First-principles data

CdMgAt₄ [I-4, No. 82], superlattice period 3 + 3 | HSE06 | energy of formation: -1.12 eV per atom
NbHfMgC [P2/c, No. 13], superlattice period 2 + 2 | PBEsol | energy of formation: -0.41 eV per atom
In₂Ti₂N [R-3m, No. 166] | r2SCAN | energy of formation: -0.95 eV per atom
Pd₄AlHfCd₂ [P4/nmm, No. 129], superlattice period 2 + 2 | HSE06 | energy of formation: -0.74 eV per atom
Ge₂SnPbC₂ [Pmm2, No. 25], superlattice period 2 + 2 | HSE06 (remark: doubtful: the cells may differ in a second way, such as a distortion that only some of them made, so their differences needn't come from the stated change) | energy of formation: 0.91 eV per atom
GaFeCr₂ [Immm, No. 71] | SevenNet-0 (machine-learned potential) | energy of formation: -0.10 eV per atom
CaLi₂PH [Cmcm, No. 63] | r2SCAN-L (remark: doubtful: it includes the strain energy of another functional's geometry) | energy of formation: -0.83 eV per atom
Al₁₀WMo [P321, No. 150], superlattice period 2 + 2 | AM05 (remark: doubtful: it includes the strain energy of another functional's geometry) | energy of formation: -0.20 eV per atom
2H-NbS₂ [P6₃/mmc, No. 194] | rSCAN (remark: doubtful: it includes the strain energy of another functional's geometry) | energy of formation: -1.24 eV per atom [experiment: NbS2 (phase not stated): formation enthalpy = -356 kJ/mol (298.15 K)]
Cu₂Ba₂AsSb [Pmma, No. 51] | PBEsol | energy of formation: -0.73 eV per atom
MgCd₃S₄ [R3m, No. 160] | PET-MAD-S 1.6 (machine-learned potential) | energy of formation: -1.04 eV per atom
BiCaSbO₄ [Cm, No. 8], superlattice period 1 + 1 | AM05 (remark: doubtful: it includes the strain energy of another functional's geometry) | energy of formation: -1.80 eV per atom
BiNiRhSrSb [P4/nmm, No. 129], superlattice period 1 + 1 | TPSS (remark: doubtful: it includes the strain energy of another functional's geometry) | energy of formation: -0.49 eV per atom
BSiGeAs [I2₁2₁2₁, No. 24], superlattice period 1 + 1 | r2SCAN | energy of formation: -0.03 eV per atom
Rh₂W [Cmcm, No. 63] | r2SCAN | energy of formation: -0.24 eV per atom
Al₂InNAsP [Pc, No. 7], superlattice period 2 + 2 | optB88-vdW (remark: doubtful: it includes the strain energy of another functional's geometry) | energy of formation: -0.48 eV per atom
NbZrC [P3m1, No. 156], superlattice period 1 + 1 | SCAN+rVV10 | energy of formation: -0.61 eV per atom
Al₂Zn₂Y [P4/nmm, No. 129] | r2SCAN | energy of formation: -0.44 eV per atom
AuPdVTa₅ [Pmm2, No. 25], superlattice period 3 + 3 | PBEsol | energy of formation: -0.11 eV per atom
PdSr₃Ba₂ [Immm, No. 71] | MACE-MPA-0 (machine-learned potential) | energy of formation: -0.23 eV per atom
NiIr₃La₂As₂P₂ [P2, No. 3], superlattice period 2 + 2 | r2SCAN | energy of formation: -1.02 eV per atom
InZrHfMg [Pmmm, No. 47], superlattice period 2 + 2 | r2SCAN+SOC (remark: doubtful: it includes the strain energy of another functional's geometry) | energy of formation: -0.18 eV per atom
Sn₄SSe₃ [Pm, No. 6] | rev-vdW-DF2 | energy of formation: -0.50 eV per atom
Ru₃V [Pm-3m, No. 221] | r2SCAN | energy of formation: -0.09 eV per atom
Ru₃VNbGe₂ [R3m, No. 160], superlattice period 1 + 1 | PET-OMat-S (machine-learned potential) | energy of formation: -0.36 eV per atom
Cu₂SrBaGe₄ [C2/m, No. 12], superlattice period 2 + 2 | r2SCAN | energy of formation: -0.44 eV per atom
Cr₁₀WMo [Pmma, No. 51], superlattice period 2 + 2 | SevenNet-0 (machine-learned potential) | energy of formation: -0.04 eV per atom
GaNbTa [I4mm, No. 107] | RPA@r2SCAN | energy of formation: -0.21 eV per atom
Nb3TaTiMo2 [R3m], 1 + 1 superlattice | LDA (remark: doubtful: it includes the strain energy of another functional's geometry) | energy of formation: -0.06 eV per atom
PtIrCo₂Zr₈ [P42₁2, No. 90], superlattice period 2 + 2 | r2SCAN | energy of formation: -0.48 eV per atom
LiNaB₂C₂ [P-6m2, No. 187], superlattice period 2 + 2 | SevenNet-l3i5 (machine-learned potential) | energy of formation: -0.24 eV per atom
Sn₂Ag₃Cu₃ [Pmm2, No. 25], superlattice period 1 + 1 | AM05 (remark: doubtful: it includes the strain energy of another functional's geometry) | energy of formation: 0.03 eV per atom